HfTaSe4 (space group P2/m); LDA (remark: doubtful: it includes the strain energy of another functional's geometry); heat of formation: -1.05 eV/atom